HSE06 on r2SCAN+rVV10 geometries gives B in place of Zn at the 180° domain wall on (21-30) in wurtzite ZnO (an IDB* with a kink every 2½ cells, whose step moves those kinks, charge +1, one defect per 89 Å² of wall) (remark: not checked against measurements; uncorrected for its images' field, which can attract the wall) a defect–domain-wall binding energy (positive = attractive) of 0.217 eV and a magnitude of ΔE between the domains on either side of the wall of 0.001 eV.
PBEsol on r2SCAN+rVV10 geometries predicts that Mn in place of Ti paired with a vacancy of O at the head-to-tail 90° domain wall on (101) in tetragonal PbTiO3 (charge 0, defect at (0.5, 0.5, 0.5) and (0.5, 0.5, 1) of the non-polar parent's cell, one defect per 89 Å² of wall) (remark: not checked against measurements) has a defect–domain-wall binding energy (positive = attractive) of 0.079 eV and a magnitude of ΔE between the domains on either side of the wall of 0.647 eV.
HSE06 on r2SCAN+rVV10 geometries predicts that an interstitial O at the 180° domain wall on (100) in polar orthorhombic (Pca21) Hf0.5Zr0.5O2 (with the tetragonal pattern reversed and the polar layers in register, cations ordered in planes that alternate along c, charge -2, defect at (0, 0, 0.5) of the non-polar parent's cell, one defect per 51 Å² of wall) (remark: not checked against measurements; the extra O can hold its layer partly reversed; the wall slides freely from some places; uncorrected for its images' field, which can attract the wall) has a defect–domain-wall binding energy (positive = attractive) of 0.406 eV.
PBEsol on r2SCAN+rVV10 geometries gives V_O at the 180° (010) DW in polar o-phase HfO2 (Pca2_1) (with the tetragonal pattern reversed and the polar layers in register, which is locally Pbca, at -2% biaxial strain across the polar axis, charge +2, defect at (0.25, 0.75, 0.25) of the non-polar parent's cell, 3-fold O site, one defect per 52 Å² of wall) (remark: not checked against measurements; uncorrected for its images' field, which can attract the wall) a defect–domain-wall binding energy (positive = attractive) of -0.004 eV and a magnitude of ΔE between the domains on either side of the wall of 0.000 eV.